Computed values

r2SCAN+rVV10 run on SrBi2W4O16 in C2/c, no. 15 finished: net spin moment = 0.00 μB/atom
DFT-r2SCAN run on Ga4GeSb2Se in I-42m, no. 121, (211) surface plane finished: surface energy = 0.64 J m-2
DFT-HSE06 run on BaMo2O6(SeO3) in P21, no. 4 finished: calculated VBM–CBM gap = 4.66 eV
DFT-HSE06 run on Hg2GeSiAs4 in I-4, no. 82 (remark: without spin-orbit coupling) finished: calculated VBM–CBM gap = 0.08 eV